DFT results

compound  system  functional  result
the second transition state in the aqueous oxidation of the Si-Ge bond of Si(GeH3)(OH)2-GeH3 (a cluster model of SiGe) by HO2⁻  2 further explicit waters, etchant at 1 mol/L, multistep oxidation; at this point: Ge-O forms, Si-Ge breaks, O-O breaks and H transfer  ωB97M-V/SMD//B3LYP-D4  Si-Ge Wiberg bond order (bond to the leaving group) 0.57; intrinsic atomic orbital charge on the central Si 1.35 e; intrinsic atomic orbital charge on the leaving Ge 0.01 e
intermediate 2 of the SiH(GeH3)2-GeH3 + NH2O⁻ reaction in water (Si–Ge scission, cluster model of SiGe)  3 further explicit waters, etchant at 1 mol/L, associative path; at this point: with the bond broken and a new group on the center  ωB97M-V/SMD//B3LYP-D4  Si-Ge Wiberg bond order (bond to the leaving group) 0.22; intrinsic atomic orbital charge on the central Si 0.67 e; intrinsic atomic orbital charge on the leaving Ge -0.33 e; Si-O Wiberg bond order (new bond) 0.61